First-principles data

AuCuSn₂(010) surface [Imm2], thickness t = 15.7 Å by PBE+D3(BJ) => density of states within about 0.2 eV of the Fermi level 0.488 states/eV per atom
NbMoSe₄ [Cm], ultrathin sheet, 3L by PBE => density of states within about 0.2 eV of the Fermi level 0.594 states/eV per atom
face-centered cubic Pd by LDA => density of states within about 0.2 eV of the Fermi level 2.144 states/eV per atom, mean Fermi velocity 2.971 10⁵ m/s
WCu(110) surface [P4/mmm], thickness t = 11.2 Å by PBEsol => density of states within about 0.2 eV of the Fermi level 0.831 states/eV per atom
NiAg₃(110) surface [P4/mmm], thickness t = 6.0 Å by PBEsol (remark: doubtful) => density of states within about 0.2 eV of the Fermi level 0.738 states/eV per atom
Li5Mg [P-62m], (10-10) surface, 18.3 Å film by PBEsol => density of states within about 0.2 eV of the Fermi level 0.500 states/eV per atom
ordered RuP₀.₅As₀.₅(010) surface [Pmn2₁], thickness t = 16.9 Å by PW91 => density of states within about 0.2 eV of the Fermi level 0.747 states/eV per atom
RuO2 [P42/mnm], (001) surface, 6.2 Å film by PBEsol => density of states within about 0.2 eV of the Fermi level 0.573 states/eV per atom
HfZrTi₂N₂(100) surface [Cmmm], thickness t = 10.4 Å by PBEsol => density of states within about 0.2 eV of the Fermi level 0.683 states/eV per atom
Ag [Fm-3m], (001) surface, 8.2 Å film by PBEsol => density of states within about 0.2 eV of the Fermi level 0.288 states/eV per atom
CSi₃ [R3m] by r2SCAN => density of states within about 0.2 eV of the Fermi level 0.200 states/eV per atom, mean Fermi velocity 8.140 10⁵ m/s
CuSn₄(010) surface [Ccce], thickness t = 18.1 Å by PBEsol => density of states within about 0.2 eV of the Fermi level 0.514 states/eV per atom
HfVSi₄(010) surface [Amm2], thickness t = 5.3 Å by PBE => density of states within about 0.2 eV of the Fermi level 0.742 states/eV per atom
Sr₂CoH₆ [Fm3̄m] by PBE => density of states within about 0.2 eV of the Fermi level 0.182 states/eV per atom
CoSe(101̄0) surface [P6₃/mmc], thickness t = 12.3 Å by PBEsol => density of states within about 0.2 eV of the Fermi level 0.860 states/eV per atom
Ge₃Si₂C [Cm] by PBE => density of states within about 0.2 eV of the Fermi level 0.087 states/eV per atom
Td-WTe₂, ultrathin sheet, number of layers: 1 by r2SCAN+D3(BJ) => density of states within about 0.2 eV of the Fermi level 0.132 states/eV per atom
MoPt2-type VPt₂(001) surface [Immm], thickness t = 12.6 Å by PBE => density of states within about 0.2 eV of the Fermi level 1.181 states/eV per atom
PtPdCo2 [Pmmm], (110) surface, 6.5 Å film by PBE => density of states within about 0.2 eV of the Fermi level 1.181 states/eV per atom, spin polarisation near the Fermi level -69.98 %, largest spin moment on one atom 2.064 μB
WGe₂(100) surface [I4/mmm], thickness t = 14.9 Å by PBE => density of states within about 0.2 eV of the Fermi level 0.474 states/eV per atom
Pt₂S₂SeTe [P3m1], ultrathin sheet, 3L by PBE => density of states within about 0.2 eV of the Fermi level 0.176 states/eV per atom
PtNi₂Si₆(112̄0) surface [P3̄m1], thickness t = 7.9 Å by r2SCAN => density of states within about 0.2 eV of the Fermi level 0.243 states/eV per atom
MnP-type WP [Pnma], (100) surface, 14.2 Å film by PBEsol => density of states within about 0.2 eV of the Fermi level 0.480 states/eV per atom
WGeSi [Cmmm], (100) surface, 9.2 Å film by PBEsol (remark: doubtful) => density of states within about 0.2 eV of the Fermi level 0.527 states/eV per atom